Simulation summary

crystal & system & functional & remark & axial ⁴⁷Ti hyperfine coupling b (A∥ = a + 2b) [MHz] \\
\hline
rutile (TiO$_2$) & pair made of the H interstitial and the H interstitial, charge +1, spin 1/2, about C1 symmetry, nucleus: Ti with 6 O at 1.99 to 2.04 Å, with the most spin & r2SCAN on HSE06 geometries & hardly checked against measurements for such a metal; this charge is never the stable one; the orbital term is left out, and may be large; in a test radical the isotropic part was over 25% off the all-electron value & 8.23 \\
beta-Si$_3$N$_4$ & pair made of Ti on the Si site and a N vacancy defect, charge -3, spin 1, on the N site with 3 Si at a mean 1.74 Å, about Cs symmetry, nucleus: Ti with 3 N at 2.02 to 2.11 Å and 2 Si at 2.48 Å, part of the defect and with the most spin & r2SCAN on HSE06 geometries & transition-metal guests' couplings missed their lab check; the ground state is unsure; the orbital term is left out, and may be large; in a test radical the isotropic part was over 25% off the all-electron value & -4.46 \\